Q: What does hybrid DFT (HSE06) give for the Y_La–Y_La pair in hexagonal La₂O₃ (P3̄m1) (charge -1, spin 1/2, about C1 symmetry, nucleus: La with 7 O at 2.34 to 2.93 Å, 3.79 Å from the atom with the most spin) (remark: the defect's images may have set the spin's place; the isotropic part lacks core polarization)?
A: The ¹³⁹La Fermi contact hyperfine coupling is -2.07 MHz and the axial component T of the ¹³⁹La A-tensor (A∥ = a_iso + 2T) is 5.03 MHz.